DFT results

DyCo3B2 (P6/mmm), (10-11) slab by PET-MAD → E<sub>TS</sub> for N<sub>2</sub> dissociation (relaxed and evaluated with an ML potential) -0.53 eV, MLIP molecular adsorption energy of N<sub>2</sub> (MLIP-relaxed structures) -1.38 eV, machine-learned force field (MLFF) energy of side-by-side N<sub>2</sub> dissociation products at MLFF-optimized geometries -0.90 eV